Crystal & System & Functional & Remark & IAO-derived net atomic charge q(O) in the ground state [e] \\
\hline
SiO2 on Si0.75Ge0.25(001) biaxially strained to the Si lattice constant & O atom (bonded to 2 Si at 1.64 to 1.65 Å with an angle of 141°; 0.3 Å into the Si0.75Ge0.25 from the interface) in a stack & HSE06 hybrid DFT & one small model of the interface; the alloy is an ordered stand-in & -0.88 \\
1L MoS2 covered by amorphous Al2O3 & O atom (bonded to 2 Al at 1.71 to 1.87 Å with an angle of 90°; 0.0 Å from the defect's centre; 1.3 Å into the amorphous Al2O3 from the interface) at an O dangling bond (backed by one Al) (charge -1; 1.3 Å into the amorphous Al2O3 from the interface) in a stack & HSE06 on HSE06+D3(BJ) geometries & one small model of the interface & -1.00 \\
amorphous HfO2 on an amorphous SiO2 substrate & O atom (bonded to 1 Si at 1.63 Å and 1 Ti at 1.78 Å with an angle of 170°; bonded to the added Ti; 0.6 Å into the amorphous SiO2 from the interface) at Ti on Hf's site (charge 0; 0.4 Å into the amorphous HfO2 from the interface) in a stack & HSE06 hybrid DFT & one small model of the interface & -0.80 \\
Si(001)–SiO2 interface model 3 & O atom (bonded to 2 Si at 1.63 to 1.66 Å with an angle of 130°; 3.4 Å from the defect's centre; 0.8 Å into the amorphous SiO2 from the interface) at a Si dangling bond (backed by three Si) (charge 0; spin moment 1 μB; 0.9 Å into the Si from the interface) in a stack & HSE06 hybrid DFT & one small model of the interface & -0.89 \\
HfSiO4 on (001)-oriented Si & O atom (bonded to 2 Si at 1.64 Å with an angle of 143°; 4.1 Å from the defect's centre; 0.1 Å into the Si from the interface) at a Si dangling bond (backed by three Si) (charge -1; 0.2 Å into the Si from the interface) in a stack & HSE06 hybrid DFT & one small model of the interface & -0.90 \\
amorphous SiO2 on amorphous InGaZnO4 & O atom (bonded to 1 H at 0.97 Å, 1 Zn at 2.21 Å and 2 In at 2.25 to 2.27 Å; bonded to the added H; 1.8 Å into the amorphous InGaZnO4 from the interface) at an O vacancy with added H (charge +2; spin moment 1 μB; 1.4 Å into the amorphous InGaZnO4 from the interface) in a stack & HSE06 hybrid DFT & one small model of the interface; includes a wider rearrangement of the stack; atoms move off their sites; the passivant doesn't stay bonded at the defect & -0.83 \\
amorphous HfO2 on an amorphous InGaZnO4 substrate & O atom (bonded to 2 Hf at 2.01 to 2.11 Å and 1 Ga at 2.09 Å; 0.4 Å into the amorphous InGaZnO4 from the interface) in a stack & HSE06 hybrid DFT & one small model of the interface & -0.78 \\
Al2O3 on GaAs(001) (As-term.) & O atom (bonded to 3 Al at 1.75 to 1.89 Å; 6.0 Å into the amorphous Al2O3 from the interface) in a stack & HSE06 hybrid DFT & one small model of the interface & -0.89 \\
HfO2 with an interfacial layer of SiO2 on Si0.75Ge0.25(001) strained to match silicon & O atom (bonded to 1 Si at 1.66 Å and 1 P at 1.66 Å with an angle of 152°; bonded to the added P; 0.1 Å into the Si0.75Ge0.25 from the Si0.75Ge0.25/SiO2 interface at the channel's upper face) at a Si dangling bond (backed by one Ge, one O and one Si) with P in place of the Si (charge 0; 0.5 Å into the Si0.75Ge0.25 from the Si0.75Ge0.25/SiO2 interface at the channel's upper face) in a stack & HSE06 hybrid DFT & one small model of the interface; the alloy is an ordered stand-in & -0.85 \\
Al2O3 on 4H-SiC(0001) & O atom (bonded to 3 Al at 1.78 to 1.84 Å; 5.9 Å into the amorphous Al2O3 from the interface at the Si face (0001) of 4H-SiC) in a stack & HSE06 hybrid DFT & one small model of the interface & -0.91 \\
model 4 of SiO2 on polar 4H-SiC surfaces & O atom (bonded to 2 Si at 1.63 to 1.64 Å with an angle of 134°; 5.4 Å into the amorphous SiO2 from the interface at the C face (000-1) of 4H-SiC) in a stack & HSE06 hybrid DFT & one small model of the interface & -0.92 \\
amorphous HfO2 on an amorphous InGa3Zn2O8 substrate & O atom (bonded to 2 Ga at 1.90 to 2.06 Å, 1 Hf at 2.17 Å and 1 In at 2.29 Å; 0.9 Å into the amorphous InGa3Zn2O8 from the interface) in a stack & HSE06 hybrid DFT & one small model of the interface & -0.78 \\